DFT results

PET-MAD-S 1.6 (machine-learned potential) gives the (100) surface plane of silver cadmium aluminum selenide (AgCd₂AlSe₄) [I4̄2m, tetragonal] (6.0 Å slab) a γ_surf of 0.57 J m⁻².